formula & symmetry & case & functional & remark & ionization energy [eV] \\
\hline
tetragonal SnGaCuS4 & I-4 & (100)-oriented surface, outermost layer a half layer of S, subsurface a half layer of S and CuGaSn, from the bulk band edges & DFT (r2SCAN) & - & 6.06 \\
orthorhombic IrCuSiS4 & Imma & (101)-oriented surface, outermost layer Si, subsurface Cu, from the bulk band edges & hybrid DFT (HSE06) & - & 5.75 \\
orthorhombic Cd2MgSe2S & Cmc2_1 & (110)-oriented surface, outermost layer MgCdSeS, subsurface CdSe, from the bulk band edges & r²SCAN+rVV10 & - & 6.21 \\
tetragonal cadmium diarsenide & I4_122 & (110)-oriented surface, outermost layer a half layer of Cd, subsurface 2 As, from the bulk band edges & r²SCAN+rVV10 & - & 4.42 \\
monoclinic lithium manganese(III,IV) oxide & C2/m & (110)-oriented surface, outermost layer Li, subsurface 3 O, from the bulk band edges & r²SCAN+U & - & 5.80 \\
BaIrSbO6 & P312 & (10-10) surface, ending in half a plane of BaO2 over Ir, from the bulk band edges & hybrid DFT (HSE06) & - & 5.48 \\
orthorhombic SrKPS4 & Pnma & (100)-oriented surface, outermost layer K, subsurface S, from the bulk band edges & r²SCAN+rVV10 & - & 4.65 \\
tetragonal Bi2ErO4Cl & P4/mmm & (001)-oriented surface, outermost layer a half layer of Cl, subsurface Bi, from the bulk band edges & hybrid DFT (HSE06) & 4f levels left out & 7.35 \\
orthorhombic IrGaS & Pmn2_1 & (011)-oriented surface, outermost layer a half layer of S, subsurface Ga, from the bulk band edges & hybrid DFT (HSE06) & - & 5.36 \\
orthorhombic C2H2AgClN2S2 & P2_12_12_1 & (010)-oriented surface, outermost layer H (out of NH), subsurface Cl, S, AgC, N (out of NH) and C, from the bulk band edges & r²SCAN+rVV10 & - & 5.72 \\
1:2 ordered perovskite barium calcium niobate & - & (0001)-oriented surface, outermost layer a half layer of Ca, subsurface Ba, from the bulk band edges & DFT (r2SCAN) & - & 3.13 \\
tarapacaite (dipotassium chromate) & - & (100)-oriented surface, outermost layer KO, subsurface K, from the bulk band edges & hybrid DFT (HSE06) & - & 6.67 \\
monoclinic NiMgAgF6 & C2/c & (001)-oriented surface, outermost layer Ag, subsurface 3 F, from the bulk band edges & r²SCAN+U & - & 6.41 \\
orthorhombic MgSi2B12 & Pnma & (100)-oriented surface, outermost layer Mg, subsurface 2 Si, from the bulk band edges & DFT (r2SCAN) & - & 5.26 \\
monoclinic AgBSe2 & C2/c & (010)-oriented surface, outermost layer 2 Se, subsurface Ag, from the bulk band edges & hybrid DFT (HSE06) & - & 5.62 \\
tetragonal yttrium oxide fluoride & P4/nmm & (001)-oriented surface, outermost layer F, subsurface Y, from the bulk band edges & DFT (r2SCAN) & - & 10.91 \\
tetragonal MnMg4Te4Se & I-4 & (210)-oriented surface, outermost layer Mg, subsurface Mg2MnTe4Se, from the bulk band edges & hybrid DFT (HSE06) & - & 6.30 \\
grossite monocalcium dialuminate & - & (110)-oriented surface, outermost layer O, subsurface Al, a half layer of O and Al, from the bulk band edges & hybrid DFT (HSE06) & - & 9.66 \\
monoclinic indium telluride chloride & P2_1/c & (100)-oriented surface, outermost layer TeCl, subsurface In, from the bulk band edges & r²SCAN+rVV10 & - & 6.46 \\
kesterite SnBeCu2Se4 & - & (102)-oriented surface, outermost layer 2 Se, subsurface Cu2BeSnSe, from the bulk band edges & hybrid DFT (HSE06) & - & 5.77 \\
trigonal ordered Mg0.2Zn0.8Se & P3m1 & (10-10)-oriented surface, outermost layer Zn5Se5, subsurface Mg2Zn3Se5, from the bulk band edges & hybrid DFT (HSE06) & - & 6.51 \\
Ag2FeSnSe4 & Pmn21 & (010) surface, ending in 2 Se over 2 Ag, from the bulk band edges & hybrid DFT (HSE06) & - & 5.61 \\
orthorhombic dibarium silicide & Pnma & (100)-oriented surface, outermost layer Ba, subsurface Ba and 2 Si, from the bulk band edges & DFT (r2SCAN) & The ionisation energy lies outside the usual range, so it may be wrong & 1.75 \\
BaZn2O3 & Immm & (011) surface, ending in half a plane of Ba over O, from the bulk band edges & DFT (r2SCAN) & - & 3.11 \\